Calculated properties

| formula | space group | system | functional | remark | result |
|---|---|---|---|---|---|
| BaCd₂AgZn | I4mm, no. 107 | - | SevenNet-l3i5 (machine-learned potential) | - | lowest zone-centre optic mode frequency (negative when imaginary) 52.19 cm^-1 |
| Cu₂GeSSe₂ | Cmc2₁, no. 36 | ε_biax = +1.2% in the (010) plane | MACE-MPA-0 (machine-learned potential) | without LO-TO splitting | highest-frequency Γ mode without LO–TO splitting 287 cm^-1 |
| Nb₄Rh₄SbP₃ | P4̄3m, no. 215 | - | r2SCAN+rVV10 | - | atomic volume 17.3 Å³ per atom |
| Zr₂CSb | P6₃/mmc, no. 194 | - | WC | doubtful: it includes the strain energy of another functional's geometry | ΔEf -0.91 eV/atom |
| Ni₇Au | Fm3̄m, no. 225 | - | DFT (r2SCAN) | - | theoretical band gap 0.00 eV |
| AuO | P4₂/mmc, no. 131 | - | DFT (r2SCAN) | - | atomic volume 15.1 Å³ per atom |
| Sc₂SbBi | P6₃/mmc, no. 194 | ε_biax = +1% in the (0001) plane | BEEF-vdW | - | average DOS within approximately ±0.2 eV of the Fermi level 0.232 states/eV per atom; E_strain 1.467 meV/atom; direction-averaged in-plane stress σip (positive for tension) 0.853 GPa |
| PbNbNO₂ | I4cm, no. 108 | - | DFT (r2SCAN) | - | lattice parameter along the a axis 5.524 Å; c 9.221 Å; crystallographic density Dx 8.170 g/cm^3; mean nearest-neighbour distance 2.029 Å; average bond length from Pb to its 10 closest atoms 2.846 Å |
| Rh₃In₄ | Cmmm, no. 65 | - | DFT-PBEsol | - | resistivity ρ at 300 K 15.1 micro-ohm cm |
| CsRbLi₄BiSb | Pmm2, no. 25 | - | AM05 | - | formation energy referenced to the Pmm2 phases of CsRbLi₄Sb₂ and CsRbLi₄Bi₂ 0.339 meV/atom |
| NaGaAs | C2/m | at 3 GPa | PET-MAD-S 1.6 (machine-learned potential) | without LO-TO splitting | highest-frequency Γ mode without LO–TO splitting 278 cm^-1 |
| MgZn4S5 | R3m | - | hybrid DFT (HSE06) | - | me* 0.21 m₀ |